Calculated properties

r²SCAN+rVV10 gives trisilylamine adsorbed on bare Mo(110) (coverage 0.89 per nm², intact) (remark: partly dissociated, with a bond stretched by over 18%; at best metastable, as a reacted form is lower in r2SCAN+rVV10) a net Bader charge on the adsorbate of -1.52 e and a work function change on adsorption of -0.18 eV.
rev-vdW-DF2 gives CHCCC on Ru(0001) a net Bader charge on the adsorbate of -1.01 e, a work function change on adsorption (one adsorbate per 1.02 nm²) of -0.27 eV and a highest harmonic wavenumber of the adsorbate of 3058 cm-1.